First-principles data

Formula & System & Method & Remark & ¹⁷O quadrupole coupling constant (C_Q) [MHz] & EFG asymmetry parameter η \\
\hline
amorphous In-Ga-Zn-O (In:Ga:Zn = 4:1:1) & O atom (bonded to 2 In and 1 Zn; to 3 In and 1 Zn without the defect; 1.61 Å from the defect) at an O vacancy holding two H (charge +2; as one H on metal and a hydroxyl; the missing O was bonded to 2 In, 1 Ga and 1 Zn; nearest metals In at 1.6 Å, Ga at 2.4 Å, In at 2.5 Å, Zn at 2.8 Å and In at 3.7 Å) & r²SCAN & such values missed their lab check; a learned potential made the glass & -2.16 & 0.48 \\